Computed values

Q: What does hybrid DFT (HSE06) give for an O vacancy with added S near the interface of amorphous SiO2 on amorphous InGaZnO4 (0.8 Å into the amorphous InGaZnO4 from interface 1) (remark: one site in one model; a metastable level; the glass itself may hold the carrier; the passivant doesn't stay bonded at the defect; includes a wider rearrangement of the stack; an unsure charge correction; its depth differs with its charge; this method missed its lab check)?
A: The transition level above valence band of amorphous InGaZnO4 (+5/+4) is 1.72 eV.